[GAM] PbAgCsF6 [P312]: static permittivity = 5.6
[GGA-PBEsol] AgNaC2 [P4/mmm]: static permittivity = 6.2